1. polar orthorhombic (Pca21) ZrO2 with Al on 6.25% of the cation sites and H on 3.12% of the anion sites, zero stress, single Zr30Al2O62H2 SQS, single domain, axis 1 ∥ long axis, axis 3 ∥ P (fluorite reference): HSE06 (remark: not checked against measurements) elastic constant C11 327 GPa, elastic constant C22 386 GPa, elastic constant C33 374 GPa, elastic constant C23 127 GPa, elastic constant C13 95 GPa, elastic constant C12 128 GPa
2. C in Fd-3m, Be on C's site, charge 0, spin 1, about Cs symmetry, nucleus: C with 4 C at 1.53 to 1.55 Å, 2.41 Å from the atom with the most spin, mean of 6 alike: r2SCAN on HSE06 geometries (remark: in a test radical the isotropic part was over 25% off the all-electron value) A_iso(¹³C) 10.0 MHz, anisotropic ¹³C HFC A_aniso (A∥ = A_iso + 2A_aniso) 2.70 MHz
3. Mo-Al compound Mo3Al in Pm-3n, No. 223, Pd diffusing by the vacancy mechanism, on the Mo sublattice, in a pair with one Mo vacancy: RPBE on r2SCAN geometries (remark: the same calculation in r2SCAN missed its lab check; an upper bound) Q at fixed vacancy concentration 2.25 eV
4. Si, Te at a substitutional site paired with Bi at a substitutional site, total magnetic moment 1 μB for q = +2 and 0 μB for q = +1: DD-r2SCAN (remark: one charge is never the lowest (negative U); it has rearranged away from the named sites; the pair isn't bound at some charges; such values missed their lab check) lattice relaxation energy in charge state +2, starting from the relaxed structure of charge state +1 0.39 eV, Huang–Rhys S of the final charge state +2 after a vertical transition at the geometry of charge state +1 59, effective phonon energy ħΩ in charge state +2, along the +2/+1 configuration coordinate 7 meV, lattice relaxation energy in charge state +1, starting from the relaxed structure of charge state +2 0.44 eV, Huang–Rhys S of the final charge state +1 after a vertical transition at the geometry of charge state +2 48, effective phonon energy ħΩ in charge state +1, along the +2/+1 configuration coordinate 9 meV